HISS gives K2BaMoWO8 (space group R3m) a Γ-point frequency of the computational cell's topmost phonon branch of 1004 cm-1.

DFT (r2SCAN) gives the zinc cadmium telluride Zn3CdTe4 (space group Amm2) a Γ-point frequency of the computational cell's topmost phonon branch of 184.3 cm-1 and a mixing enthalpy with respect to P42/mnm ZnTe and P42/mnm CdTe of 12.56 meV atom⁻¹.

r2SCAN+rVV10 predicts that NiGa2S4 (space group C2/m) (-4.5% uniaxial strain along [010]) has a Γ-point frequency of the computational cell's topmost phonon branch of 457.9 cm-1, a largest atomic spin magnetic moment of 1.391 μB, a strain energy per atom of 16.39 meV atom⁻¹ and a uniaxial stress (tension positive) of -6.151 GPa.

DFT (r2SCAN) gives antiperovskite Ti3InC a Γ-point frequency of the computational cell's topmost phonon branch of 640.8 cm-1, a polycrystalline Poisson's ratio ν (Hill average) of 0.242, a vL (polycrystal) of 6.953 km/s, a vt (polycrystal) of 4.054 km/s and a Debye temperature from elastic constants of 540.4 K.

PET-MAD-S 1.6 (machine-learned potential) predicts that the lutetium tantalum niobium selenide Lu2TaNbSe8 (space group P2) has a Γ-point frequency of the computational cell's topmost phonon branch of 285.6 cm-1.

DFT (r2SCAN) predicts that NaAg2BiBr4Cl2 (space group P1) has a Γ-point frequency of the computational cell's topmost phonon branch of 211.6 cm-1 and a mixing enthalpy with respect to R3 NaAg2BiBr6 and R3 NaAg2BiCl6 of 1.288 meV atom⁻¹.

hybrid DFT (HSE06) gives CaMg2Al2Se6 (space group P1) a Γ-point frequency of the computational cell's topmost phonon branch of 384.8 cm-1.

SevenNet-0 (machine-learned potential) predicts that Mg6TiNb2Pb3 (space group C2/m) has a Γ-point frequency of the computational cell's topmost phonon branch of 251.8 cm-1 and a mixing enthalpy with respect to P4/mmm Mg2TiPb and P4/mmm Mg2NbPb of -3.582 meV atom⁻¹.

PET-OMat-S (machine-learned potential) gives the strontium calcium indium arsenide Sr2CaIn2As4 (space group C2/m) a Γ-point frequency of the computational cell's topmost phonon branch of 212.8 cm-1.

DFT (PBEsol) predicts that the francium thallium indium chloride Fr2Tl3InCl6 (space group Amm2) (remark: doubtful: the cells may differ in a second way, such as a distortion that only some of them made, so their differences needn't come from the stated change) has a Γ-point frequency of the computational cell's topmost phonon branch of 156.3 cm-1.

CHGNet 0.3.0+D3(BJ) (machine-learned potential) gives SrHfNbVO8 (space group Cm) a Γ-point frequency of the computational cell's topmost phonon branch of 889.1 cm-1 and a mixing enthalpy with respect to C2/m SrHfV2O8 and C2/m SrHfNb2O8 of -0.457 meV atom⁻¹.

SevenNet-l3i5 (machine-learned potential) predicts that intermetallic SrCdAl4 (space group Cmmm) has a Γ-point frequency of the computational cell's topmost phonon branch of 294.9 cm-1.